rutile (titanium dioxide), H at an interstitial site adjacent to H at an interstitial site (H_{i}–H_{i}), charge 0, spin 1, about C1 symmetry, nucleus: Ti with 6 O at 1.99 to 2.04 Å, 5.46 Å from the atom with the most spin / DD-PBE0 on HSE06 geometries (remark: hardly checked against measurements for such a metal; much of the isotropic part may be the PAW potential's error; the orbital term is left out, and may be large) / ⁴⁷Ti isotropic hyperfine coupling constant: 10.8 MHz